NbS2H (R3m, #160), two-dimensional crystal, layer number N = 1 by PBEsol+DMFT → largest lasting moment of a d shell in the paramagnet 0.017 μB, largest instantaneous moment of a d shell 1.650 μB
La2VPt3Si4 (P-4m2, #115), neutral antisite silicon on the platinum sublattice (Si_{Pt}) (5-fold site), 30 atoms/cell by PBEsol+DMFT → largest lasting moment of a d shell in the paramagnet 1.854 μB, largest instantaneous moment of a d shell 2.540 μB